crystal & space group & system & method & calculated direct band gap [eV] & measured \\
\hline
Al2 As1 In3 N4 (11$\bar{2}$0) surface & R3m, no. 160 & d$_{slab}$ = 5.3 Å & r²SCAN+SOC & 0.552 & - \\
C1 Ge1 Si2 (010) surface & Cm, no. 8 & d$_{slab}$ = 6.6 Å & HSE06 & 0.935 & - \\
In5As2Sb3 & Cm & (010) surface, 6.7 Å film & HSE06 & 1.159 & bulk InAs0.4Sb0.6 (alloy, F-43m): optical gap 0.1 eV (298 K, approximate composition of gap minimum; may be raised by Moss-Burstein shift, optical absorption) \\
Pb3Sn2SeTe4 & I4/mmm & (110) surface, 12.6 Å film & HISS & 0.967 & - \\
Ge2 I6 Sr1 & C2/m, no. 12 & nanosheet, 2L & HSE12 & 3.367 & - \\
Ag1 Bi1 F4 (100) surface & I4$_{1}$md, no. 109 & d$_{slab}$ = 11.5 Å & HSE06 & 3.833 & - \\
Ga3Al3Sb2PAs3 & Cm & (010) surface, 6.1 Å film & PBEsol+D3 & 0.509 & - \\
C1 Hf2 N4 (11$\bar{2}$0) surface & P$\bar{3}$m1, no. 164 & d$_{slab}$ = 3.5 Å & r2SCAN & 1.941 & - \\